When P incorporated on the As sublattice in Na<sub>3</sub>AlAs<sub>2</sub> in Ibam, No. 72 (1 in every 16 substituted) is calculated with HSE (remark: doubtful: it includes the strain energy of another functional's geometry), the substitution energy is 0.1 eV.
When the (110) surface plane of In<sub>2</sub>Te in C2/m, No. 12 (8.2-Å-thick slab) is calculated with GGA-PBEsol, the mean distance to the nearest neighbour is 2.925 Å, the distance between the film's outermost nuclei is 8.104 Å and the shortest distance between two atoms is 2.861 Å.
When Be incorporated on the Pt sublattice in PtCoO<sub>2</sub> delafossite (1 in every 7 substituted) is calculated with r²SCAN, the lattice constant a is 2.812 Å, the lattice constant c is 17.61 Å, the mean distance from the doped site to its 2 nearest neighbours is 1.802 Å and the change in volume per atom is -1.703 %.
When Pd<sub>7</sub>AuIn<sub>4</sub> in Cm, No. 8 (intermediate pair configuration) is calculated with r²SCAN (remark: doubtful: the reference from which the result counts may be unsound), the interaction energy of the pair (negative for attraction) is 0.059 eV.
We ran r²SCAN+SOC on La<sub>9</sub>Al<sub>3</sub>N<sub>2</sub> in P-3m1, No. 164 and found that its density of states within about 0.4 eV of the Fermi level is 0.808 states/eV per atom.
When Hf4Zr4Ir4CoNi3 in P-43m is calculated with r²SCAN+rVV10, the density of states within about 0.4 eV of the Fermi level is 0.747 states/eV per atom, the spin polarisation near the Fermi level is 2.07 % and the largest spin moment on one atom is 1.752 μB.
When a neutral O vacancy (site 2 of 4) in Ba<sub>2</sub>MnAs<sub>2</sub>O<sub>8</sub> in P-1, No. 2 (supercell of 26 atoms) is calculated with TASK, the net spin moment of the cell is 10 μB and the largest spin moment on one atom is 4.617 μB.
When a neutral Si vacancy (site 2 of 3) in SiGe in P6<sub>3</sub>mc, No. 186 (36-atom host supercell, Ge-rich regime) is calculated with GGA-PBEsol (remark: doubtful), the formation energy is 3.1 eV.
We ran PET-OMat-S (machine-learned potential) on neutral antisite Mo on the Sb sublattice in HfMoSb in I4/mmm, No. 139 (30-atom host supercell, chemical potentials taken from the elemental phases) and found that its formation energy is 2.9 eV.
We ran r²SCAN on MgGa<sub>2</sub>SnAs<sub>4</sub> in I-42m, No. 121 and found that its volume is 25 Å³/atom.
We ran BEEF-vdW on MoIr<sub>5</sub>Al<sub>4</sub> in P4/mmm, No. 123 (remark: doubtful: it includes the strain energy of another functional's geometry) and found that its formation energy is -0.8 eV/atom.
We ran r²SCAN+SOC on Ca<sub>2</sub>GaAl<sub>2</sub> in C2/m, No. 12 and found that its density of states within about 0.2 eV of the Fermi level is 0.409 states/eV per atom.
When the (010) surface of Hg3Zn2SeTe4 in Imm2 (6.6 Å film) is calculated with DFT-LDA (remark: doubtful: it includes the strain energy of another functional's geometry), the surface energy is 0.3 J/m2.
When a neutral Hg vacancy in CsNaHgTe<sub>2</sub> in I-4m2, No. 119 (supercell of 45 atoms) is calculated with r²SCAN, the mean outward shift of the defect site's first shell of neighbours is 0.292 Å and the largest shift of a host atom is 0.321 Å.
When Ga incorporated on the Pt sublattice (site 3 of 3) in CoPt<sub>3</sub>Ni<sub>4</sub> in Cm, No. 8 (1 in every 12 substituted) is calculated with r²SCAN, the density of states within about 0.4 eV of the Fermi level is 0.925 states/eV per atom, the spin polarisation near the Fermi level is -64.23 %, the net spin moment of the cell is 23.36 μB and the largest spin moment on one atom is 2.118 μB.
We ran GGA-PBEsol on In incorporated on the Mg sublattice in LiMgPdSn in F-43m, No. 216 (25% In doping) and found that its density of states within about 0.4 eV of the Fermi level is 0.239 states/eV per atom.